[DFT (r2SCAN)] Ge2Sn5Si (Cmm2): density = 5.023 g/cm^3, nearest-neighbor distance averaged over all atoms = 2.620 Å, cell parameter a = 4.386 Å, unit-cell edge length b = 11.12 Å, lattice constant c = 10.40 Å, average distance from Si to its 4 nearest neighbors = 2.629 Å
[DFT (PBEsol)] WIr2Si2 (P-3m1): average volume per atom = 14.7 Å³ per atom
[DFT-LDA] SbCrO3 (R3c): net spin moment = 0.00 μ_B/atom
[DD-r2SCANH] BiSbO4 (Cmc21): calculated bandgap = 4.51 eV
[DFT (PBEsol)] Al4P2AsSb (P-4m2) (remark: without LO-TO splitting): highest-frequency Γ mode without LO–TO splitting = 429 cm-1
[DSH] Al3InS2Se4 (P1): calculated bandgap = 3.54 eV
[TM] Ca6PtAg (Amm2), +2.25% uniaxial strain along [010], other dimensions held: DOS near EF (about ±0.2 eV) = 0.744 states/eV per atom
[HSE06+D3] Li2TeI6 (P-31m): calculated bandgap = 2.54 eV
[hybrid DFT (HSE06)] InSiCN (P3m1): calculated Eg (direct) = 2.651 eV
[r2SCAN+D3(BJ)] Hf2ZrTiS4Se4 (C2/m): density = 5.621 g/cm^3, nearest-neighbor distance averaged over all atoms = 2.532 Å, cell parameter a = 12.05 Å, unit-cell edge length b = 7.296 Å, lattice constant c = 8.638 Å, lattice parameter β (conventional cell) = 133.0 °
[DFT (r2SCAN)] Ta2CoAl3 (R-3m), under 7.5 GPa: (V − V0)/V0 = -3.653 %
[DFT (PBEsol)] GePb2Si2C4Sn (P1), uniaxial strain ∥ [001]: -0.5%: calculated bandgap = 0.57 eV
[DD-RSH-CAM] Na2LiAg3C6 (R32), uniaxial strain ∥ [11-20]: +1.5%: calculated Eg (direct) = 4.764 eV
[DFT (PBEsol)] CaPdAg4 (F-43m), +1% (111) biaxial strain: DOS near EF (about ±0.2 eV) = 0.267 states/eV per atom, energy relative to the unstrained structure = 1.755 meV per atom, mean biaxial stress (tension positive) = 1.489 GPa
[HSE12] Hg3BeSe2Te2 (R3m): average volume per atom = 29.1 Å³ per atom
[N12] MgTiIrIn (F-43m): single-crystal elastic constant C44 = 85.55 GPa, VRH Poisson's ratio = 0.343
[MACE-MPA-0+D3(BJ) (machine-learned potential)] Hg6MgS2Se5 (R3m): incompressibility = 47 GPa
[DFT (PBEsol)] Li2LaInO4 (I-42m) (remark: without LO-TO splitting): highest-frequency Γ mode without LO–TO splitting = 532 cm-1
[DFT (PBEsol)] Ga3AlSb4 (Pm): average volume per atom = 28.7 Å³ per atom
[hybrid DFT (HSE06)] wurtzite AlAs (P63mc), uniaxial [0001] strain of -3.6%, laterally clamped: calculated bandgap = 2.15 eV; vs measured: unstrained AlAs (F-43m): band gap = 2.16 eV (approximate)
[PET-OMAD-S (machine-learned potential)] AuAg (P-6m2): formation energy = -0.04 eV per atom; vs measured: Ag0.5Au0.5 (alloy, Fm-3m): formation enthalpy = -0.95 kcal/mol (solid solution)
[SevenNet-0 (machine-learned potential)] HfTiWC2 (R3m): average volume per atom = 12.8 Å³ per atom
[DFT (PBEsol)] ZrTa2Mo6 (P-31m): electron-phonon resistivity at 300 K = 7.1 μΩ cm
[DFT (r2SCAN)] TaNb3Ru6 (Amm2): density = 11.33 g/cm^3, nearest-neighbor distance averaged over all atoms = 2.619 Å, cell parameter a = 4.490 Å, unit-cell edge length b = 4.490 Å, lattice constant c = 15.50 Å, average distance from Ta to its 8 nearest neighbors = 2.685 Å